Compound; Symmetry; Method; Net moment [μB/atom]
KPd3Si; Pm-3m; GGA-PBE; 0.00
BaZnCl4; No. 88; r2SCAN+rVV10; 0.00
Mn3CoNi2As3; No. 44; r²SCAN; 1.23
LaHSe; P-6m2; r2SCAN+rVV10; 0.00
LiLaAg2P2; No. 164; HSE; 0.00
CaV4O5; No. 87; r²SCAN; 0.00
vanadium oxydifluoride (VOF2); No. 9; r2SCAN+rVV10; 0.00
CaSiF6; Fm-3m; GGA-PBE; 0.00